* Al2 C1 S1 (space group I-42d), C_Al center: r2SCAN with HSE06 band edges (remark: further charges may be stable) number of unpaired spins in charge state +1 0.00, number of unpaired spins in charge state 0 1
* Au1 Ba1 F1 S1 (space group Cmme), H_i center, growth conditions giving the lowest defect formation energy: r2SCAN with HSE06 band edges defect formation energy with E_F halfway between the VBM and CBM 2.05 eV
* Ba4 O10 Zr3 (space group I4/mmm), (001) facet, O termination above Ba, from the bulk band edges: HSE06 E_vac − E_CBM 0.04 eV
* In2 Mn1 O6 Sn1 (space group R3), (11-20) facet, O termination above 2 O, from the bulk band edges: HSE06 E_vac − E_CBM 4.90 eV